| Formula | Symmetry | Case | Theory | Calculated Eg [eV] |
|---|---|---|---|---|
| SrLa4Ag5 intermetallic | P4/mmm, tetragonal | (110)-oriented surface, 10.7-Å-thick slab | HSE | 0.00 |